the aqueous conversion of [BaF(H2O)7]⁺ (distorted dodecahedral, singlet) to [BaF(H2O)6]⁺ (pentagonal bipyramidal, singlet), balanced by liquid water | LC-ωPBE-D3(BJ)/SMD//B3LYP-D4 with no outer waters (remark: not checked against measurements) | change in standard Gibbs free energy at 25 °C: -11.1 kJ mol⁻¹
the aqueous conversion of [Mg(C2H4NO2)(OH)(H2O)3] (octahedral, singlet, ligand bound by 1 amine N and 1 carboxyl O) to [Mg(C2H4NO2)(OH)(H2O)4] (octahedral, singlet, ligand bound by 1 carboxyl O), balanced by liquid water; ligand, in any protonation state: glycinate | ωB97M-V/SMD//B3LYP-D4 with no outer waters (remark: not checked against measurements) | change in standard Gibbs free energy at 25 °C: 17.3 kJ mol⁻¹
the aqueous conversion of [Ge(C2O4)(H2O)] (distorted trigonal pyramidal, singlet, ligand bound by 2 carboxyl O) to [Ge(C2O4)(H2O)2] (seesaw, singlet, ligand bound by 2 carboxyl O), balanced by liquid water; ligand, in any protonation state: oxalate | LC-ωPBE-D3(BJ)/SMD//B3LYP-D4 with no outer waters (remark: not checked against measurements) | change in standard Gibbs free energy at 25 °C: 11.8 kJ mol⁻¹
aqueous conversion of [Ti(HPO4)2(OH)2(H2O)]²⁻ (octahedral, singlet, ligand bound by 3 phosphoryl O, protonated at phosphoryl O ×2) to [Ti(HPO4)2(OH)2]²⁻ (octahedral, singlet, ligand bound by 4 phosphoryl O, protonated at phosphoryl O ×2), balanced by liquid water; ligand, in any protonation state: phosphate | ωB97M-V/SMD//B3LYP-D4 with 12 explicit outer waters and a learned potential's vibrations (remark: not checked against measurements; unsure by about 10 kJ/mol) | change in standard Gibbs free energy at 25 °C: 31.0 kJ mol⁻¹
the aqueous conversion of [Al(C2H4NO2)(H2O)4]²⁺ (octahedral, singlet, ligand bound by 1 amine N and 1 carboxyl O) to [Al(C2H5NO2)(OH)(H2O)4]²⁺ (octahedral, singlet, ligand bound by 1 carboxyl O, protonated at amine N), balanced by liquid water; ligand, in any protonation state: glycinate | r²SCAN-D4/SMD//B3LYP-D4 with no outer waters (remark: not checked against measurements) | change in standard Gibbs free energy at 25 °C: -6.5 kJ mol⁻¹
the aqueous conversion of [Ru(C2H7NO)(OH)(H2O)4]⁺ (octahedral, singlet, ligand bound by 1 amine N, protonated at alcohol O) to [Ru(C2H7NO)(OH)(H2O)3]⁺ (octahedral, singlet, ligand bound by 1 alcohol OH and 1 amine N, protonated at coordinated alcohol O), balanced by liquid water; ligand, in any protonation state: ethanolamine | ωB97M-V/SMD//B3LYP-D4 with no outer waters (remark: not checked against measurements) | change in standard Gibbs free energy at 25 °C: -6.1 kJ mol⁻¹
the aqueous conversion of [BaBr(H2O)7]⁺ (distorted dodecahedral, singlet) to [BaBr(H2O)6]⁺ (pentagonal bipyramidal, singlet), balanced by liquid water | r²SCAN-D4/SMD//B3LYP-D4 with no outer waters (remark: not checked against measurements) | change in standard Gibbs free energy at 25 °C: 9.6 kJ mol⁻¹
aqueous conversion of [B(C2H4NO2)(C2H5NO2)(OH)2] (tetrahedral, singlet, ligand bound by 1 amine N and 1 carboxyl O, protonated at amine N) to [B(C2H4NO2)2(OH)] (tetrahedral, singlet, ligand bound by 2 amine N and 1 carboxyl O), balanced by liquid water; ligand, in any protonation state: glycinate | LC-ωPBE-D3(BJ)/SMD//B3LYP-D4 with no outer waters (remark: not checked against measurements) | change in standard Gibbs free energy at 25 °C: -6.5 kJ mol⁻¹
the aqueous conversion of [Hg(NO3)2(H2O)4] (distorted octahedral, singlet, ligand bound by 2 O) to [Hg(NO3)2(H2O)3] (octahedral, singlet, ligand bound by 3 O), balanced by liquid water; ligand, in any protonation state: nitrate | ωB97M-V/SMD//B3LYP-D4 with no outer waters (remark: not checked against measurements) | change in standard Gibbs free energy at 25 °C: -7.3 kJ mol⁻¹
aqueous conversion of [Ce(C4H4O6)(OH)(H2O)6] (square antiprismatic, doublet, ligand bound by 1 carboxyl O, protonated at alcohol O ×2) to [Ce(C4H4O6)(OH)(H2O)5] (pentagonal bipyramidal, doublet, ligand bound by 1 carboxyl O, protonated at alcohol O ×2), balanced by liquid water; ligand, in any protonation state: L-tartrate | ωB97M-V/SMD//B3LYP-D4 with 12 explicit outer waters and a learned potential's vibrations (remark: not checked against measurements; unsure by about 10 kJ/mol) | change in standard Gibbs free energy at 25 °C: 33.0 kJ mol⁻¹
aqueous conversion of [VO(C2H6O7P2)(H2O)3] (distorted octahedral, doublet, ligand bound by 2 phosphoryl O, protonated at alcohol O and phosphoryl O ×2) to [VO(C2H6O7P2)(H2O)2] (octahedral, doublet, ligand bound by 1 alcohol OH and 2 phosphoryl O, protonated at coordinated alcohol O and phosphoryl O ×2), balanced by liquid water; ligand, in any protonation state: 1-hydroxyethane-1,1-diphosphonate | r²SCAN-D4/SMD//B3LYP-D4 with no outer waters (remark: not checked against measurements) | change in standard Gibbs free energy at 25 °C: -0.6 kJ mol⁻¹
the aqueous conversion of [Cu(C10H13N2O8)]⁻ (distorted octahedral, doublet, ligand bound by 2 amine N and 4 carboxyl O, protonated at carboxyl O) to [Cu(C10H13N2O8)(H2O)]⁻ (octahedral, doublet, ligand bound by 2 amine N and 3 carboxyl O, protonated at carboxyl O), balanced by liquid water; ligand, in any protonation state: ethylenediaminetetraacetate | PBE0-D3(BJ)/SMD//B3LYP-D4 with no outer waters (remark: not checked against measurements) | change in standard Gibbs free energy at 25 °C: 10.2 kJ mol⁻¹
the aqueous conversion of [Mg(C6H6O7)(H2O)3] (octahedral, singlet, ligand bound by 1 alcohol OH and 2 carboxyl O, protonated at carboxyl O and coordinated alcohol O) to [Mg(C6H6O7)(H2O)4] (octahedral, singlet, ligand bound by 1 alcohol OH and 1 carboxyl O, protonated at carboxyl O and coordinated alcohol O), balanced by liquid water; ligand, in any protonation state: citrate | PBE0-D3(BJ)/SMD//B3LYP-D4 with no outer waters (remark: not checked against measurements) | change in standard Gibbs free energy at 25 °C: 29.3 kJ mol⁻¹
the aqueous conversion of [Mn(C6H6O7)(H2O)3] (octahedral, sextet, ligand bound by 1 alcohol OH and 2 carboxyl O, protonated at carboxyl O and coordinated alcohol O) to [Mn(C6H6O7)(H2O)4] (octahedral, sextet, ligand bound by 1 alcohol OH and 1 carboxyl O, protonated at carboxyl O and coordinated alcohol O), balanced by liquid water; ligand, in any protonation state: citrate | r²SCAN-D4/SMD//B3LYP-D4 with no outer waters (remark: not checked against measurements) | change in standard Gibbs free energy at 25 °C: 11.1 kJ mol⁻¹
the aqueous conversion of [Ag(C10H12N2O8)(H2O)]³⁻ (roughly trigonal bipyramidal, singlet, ligand bound by 2 amine N and 2 carboxyl O) to [Ag(C10H12N2O8)]³⁻ (trigonal bipyramidal, singlet, ligand bound by 2 amine N and 3 carboxyl O), balanced by liquid water; ligand, in any protonation state: ethylenediaminetetraacetate | LC-ωPBE-D3(BJ)/SMD//B3LYP-D4 with no outer waters (remark: not checked against measurements) | change in standard Gibbs free energy at 25 °C: -6.7 kJ mol⁻¹
aqueous conversion of [Mg(C4H3O6)(H2O)4]⁻ (octahedral, singlet, ligand bound by 1 alcohol O and 1 alcohol OH, protonated at coordinated alcohol O) to [Mg(C4H4O6)(OH)(H2O)2]⁻ (octahedral, singlet, ligand bound by 1 alcohol OH and 2 carboxyl O, protonated at alcohol O and coordinated alcohol O), balanced by liquid water; ligand, in any protonation state: L-tartrate | ωB97M-V/SMD//B3LYP-D4 with 12 explicit outer waters and a learned potential's vibrations (remark: not checked against measurements; unsure by about 10 kJ/mol) | change in standard Gibbs free energy at 25 °C: 18.0 kJ mol⁻¹
the aqueous conversion of [Bi(C2H3O2)2(H2O)5]⁺ (distorted dodecahedral, singlet, ligand bound by 3 carboxyl O) to [Bi(C2H3O2)2(H2O)3]⁺ (capped trigonal prismatic, singlet, ligand bound by 4 carboxyl O), balanced by liquid water; ligand, in any protonation state: acetate | r²SCAN-D4/SMD//B3LYP-D4 with no outer waters (remark: not checked against measurements) | change in standard Gibbs free energy at 25 °C: -12.3 kJ mol⁻¹
aqueous conversion of [Sr(C3H2O4)(H2O)7] (square antiprismatic, singlet, ligand bound by 1 carboxyl O) to [Sr(C3H2O4)(H2O)6] (square antiprismatic, singlet, ligand bound by 2 carboxyl O), balanced by liquid water; ligand, in any protonation state: malonate | LC-ωPBE-D3(BJ)/SMD//B3LYP-D4 with no outer waters (remark: not checked against measurements) | change in standard Gibbs free energy at 25 °C: -3.9 kJ mol⁻¹
aqueous conversion of [Hf(C6H4O2)(OH)(H2O)4]⁺ (pentagonal bipyramidal, singlet, ligand bound by 2 phenolic O) to [Hf(C6H4O2)(OH)(H2O)5]⁺ (dodecahedral, singlet, ligand bound by 2 phenolic O), balanced by liquid water; ligand, in any protonation state: catecholate | LC-ωPBE-D3(BJ)/SMD//B3LYP-D4 with no outer waters (remark: not checked against measurements) | change in standard Gibbs free energy at 25 °C: 31.3 kJ mol⁻¹
aqueous conversion of [Mn(C2H8N2)(OH)(H2O)2]⁺ (distorted trigonal bipyramidal, sextet, ligand bound by 2 amine N) to [Mn(C2H8N2)(OH)(H2O)4]⁺ (octahedral, sextet, ligand bound by 1 amine N), balanced by liquid water; ligand, in any protonation state: ethylenediamine | PBE0-D3(BJ)/SMD//B3LYP-D4 with no outer waters (remark: not checked against measurements) | change in standard Gibbs free energy at 25 °C: 26.9 kJ mol⁻¹
aqueous conversion of [Cu(NH2OH)3(H2O)3]²⁺ (octahedral, doublet, ligand bound by 1 O on N and 2 amine N, protonated at O on N ×2 and amine N) to [Cu(NH2OH)3(H2O)2]²⁺ (square pyramidal, doublet, ligand bound by 1 O on N and 2 amine N, protonated at O on N ×2 and amine N), balanced by liquid water; ligand, in any protonation state: hydroxylamine | ωB97M-V/SMD//B3LYP-D4 with 12 explicit outer waters and a learned potential's vibrations (remark: not checked against measurements; unsure by about 10 kJ/mol) | change in standard Gibbs free energy at 25 °C: 3.0 kJ mol⁻¹
aqueous conversion of [Cd(C2H8N2)2(H2O)2]²⁺ (distorted octahedral, singlet, ligand bound by 4 amine N) to [Cd(C2H8N2)2]²⁺ (tetrahedral, singlet, ligand bound by 4 amine N), balanced by liquid water; ligand, in any protonation state: ethylenediamine | ωB97M-V/SMD//B3LYP-D4 with no outer waters (remark: not checked against measurements) | change in standard Gibbs free energy at 25 °C: 1.6 kJ mol⁻¹
aqueous conversion of [Mn(C6H5O7)(OH)(H2O)4]²⁻ (distorted octahedral, sextet, ligand bound by 1 carboxyl O, protonated at alcohol O) to [Mn(C6H5O7)(OH)(H2O)]²⁻ (trigonal bipyramidal, sextet, ligand bound by 1 alcohol OH and 2 carboxyl O, protonated at coordinated alcohol O), balanced by liquid water; ligand, in any protonation state: citrate | PBE0-D3(BJ)/SMD//B3LYP-D4 with no outer waters (remark: not checked against measurements) | change in standard Gibbs free energy at 25 °C: -39.9 kJ mol⁻¹
aqueous conversion of [Cu(C6H6NO6)(H2O)2]⁻ (octahedral, doublet, ligand bound by 1 amine N and 3 carboxyl O) to [Cu(C6H6NO6)(H2O)]⁻ (trigonal bipyramidal, doublet, ligand bound by 1 amine N and 3 carboxyl O), balanced by liquid water; ligand, in any protonation state: nitrilotriacetate | ωB97M-V/SMD//B3LYP-D4 with no outer waters (remark: not checked against measurements) | change in standard Gibbs free energy at 25 °C: -6.6 kJ mol⁻¹